Computed values

PBE gives Pt₂GeSi (No. 11) (biaxially strained by +1.5% in the (010) plane) a longest Pt–X distance (X = first-shell neighbor) of 3.204 angstrom and a strain component in the direction normal to (010) of -1.673 %.